Simulation summary

r2SCAN predicts that Ca₂BiO₂(AsO₄) in Cmc2₁, No. 36 has an elastic constant (C44) of 35.8 GPa, an elastic constant (C55) of 36.0 GPa and an elastic constant (C66) of 14.6 GPa.
HSE06 gives C₁₀H₁₆MnO₉S in P2₁, No. 4 a theoretical least direct gap of 4.41 eV.
r²SCAN+rVV10 gives C₁₄H₁₂O₂Se in C2/c, No. 15 an electrons per atom (filled shells, C 2p) of 2.9, a band centre from the valence band top (filled shells, C 2p) of -4.46 eV, an electrons per atom (filled shells, H 1s) of 0.7, a band centre from the valence band top (filled shells, H 1s) of -5.47 eV, an electrons per atom (filled shells, O 2p) of 4.7 and a band centre from the valence band top (filled shells, O 2p) of -2.52 eV.
r²SCAN shifted to the HSE06 gap predicts that Mn₂ZrS₄ in P4₁22, No. 91 has a theoretical onset above band gap of 0.54 eV, an onset of direct absorption at 10 per μm of 2.61 eV, a direct absorption at 589 nm of 2.9 per μm and an efficiency of an ideal solar cell 0.5 μm thick by direct absorption of 18.6 %.
r2SCAN predicts that ordered Hf₀.₅Zr₀.₅Ta₂ in F-43m, No. 216 has an interband ε2 (0.5 eV) of 77, an interband ε2 (0.75 eV) of 25, an interband ε2 (1 eV) of 29, an interband ε2 (1.25 eV) of 30, an interband ε2 (1.5 eV) of 26 and an interband ε2 (2 eV) of 24.
r²SCAN+U predicts that Tl₂PbUBr₈ in P-1, No. 2 has a hole mass (at 11° from [1−11]) of 1.7 m_e, a hole mass (at 18° from [1−1−1]) of 3.3 m_e and a hole mass (at 2° from [110]) of 7.1 m_e.
r2SCAN gives Y₂Au₃Al in Fmmm, No. 69 a volume of 21.2 Å³ per atom.
r²SCAN+rVV10 predicts that C6H6N4O8 in P-1 has an energy of formation of -0.31 eV per atom.
r2SCAN predicts that Li₃Ni₃Sn₂ in R3m, No. 160 has a states at Fermi level with spin-orbit coupling of 0.42 per eV per atom.
r²SCAN+U+rVV10 gives molybdenum oxide dibromide (MoOBr₂) in Immm, No. 71 an energy of formation of -1.16 eV per atom.
r2SCAN gives CuNiCo₄Se₈ in F-43m, No. 216 a mean Bader charge (Cu) of 0.44 e, a mean Bader charge (Ni) of 0.38 e, a mean Bader charge (Co) of 0.56 e and a mean Bader charge (Se) of -0.38 e.
r²SCAN+rVV10 predicts that PtTe in R-3m, No. 166 has a permittivity at 633 nm (ε1) of 1.6 and a permittivity at 633 nm (ε2) of 25.
r2SCAN predicts that Co2PdPt9 in P4/mmm (remark: metallic, and in good metals electrons carry most of the heat) has a bulk over shear modulus of 2.71, a longitudinal sound speed of 4.43 km/s, a transverse sound speed of 2.21 km/s, a mean sound speed of 2.47 km/s, a Debye temperature of 301 K and a minimum lattice thermal conductivity of 0.82 W/(m K).
r2SCAN gives NiPt₅Cu₆ in Immm, No. 71 a mean Bader charge (Ni) of 0.27 e, a mean Bader charge (Pt) of -0.48 e and a mean Bader charge (Cu) of 0.35 e.
HSE06 gives Cs2WCl4F2 in C2/m a theoretical least direct gap of 1.87 eV.
r²SCAN+rVV10 predicts that HgZrSe₂ in R-3m, No. 166 has an energy above hull of 42 meV/atom, a cohesive energy of 4.17 eV/atom, a density of 6.95 g/cm³ and a formation energy with spin-orbit coupling of -1.115 eV/atom.
r2SCAN predicts that Y₃AgAu₂Zn₂In in Amm2, No. 38 has an interband ε2 (3 eV) of 12 and an interband ε2 (5 eV) of 5.7.
r2SCAN gives Ta₄Nb₂W₅ in P-1, No. 2 a resistivity times mean free path along worst axis of 9.29 ×10⁻¹⁶ Ω m².
r2SCAN predicts that DyAl₃C₃ in P6₃/mmc, No. 194 has a mean Bader charge (Dy) of 1.74 e, a mean Bader charge (Al) of 2.34 e and a mean Bader charge (C) of -2.92 e.
r2SCAN predicts that Nb2W3Mo2 in R-3m has a permittivity at 633 nm (ε1) of -2.8 and a permittivity at 633 nm (ε2) of 26.
r²SCAN+rVV10 gives Pb₄GeS₅ in I4, No. 79 an electron density of states mass of 0.67 m_e, an effective density of conduction states at 300 K of 1.4e+19 per cm³, a distance to the next conduction band of 0.71 eV, a hole mass of 0.25 m_e, a hole density of states mass of 0.62 m_e and an effective density of valence states at 300 K of 1.2e+19 per cm³.
r2SCAN predicts that CuGeF₆ in P-1, No. 2 has an elastic constant (C45) of -3.2 GPa, an elastic constant (C46) of 7.3 GPa and an elastic constant (C56) of 17.4 GPa.
r²SCAN+rVV10 gives Ca₂CeN₂ in R-3m, No. 166 a states at the Fermi level per eV per atom of its element (Ca 3d) of 0.31, a states at the Fermi level per eV per atom of its element (Ce 5d) of 0.26, a states at the Fermi level per eV per atom of its element (Ce 4f) of 1.63 and a states at the Fermi level per eV per atom of its element (N 2p) of 0.033.
HSE06 gives Ba₂Cu₃O₄F₂ in I4/mmm, No. 139 a theoretical least direct gap of 3.51 eV.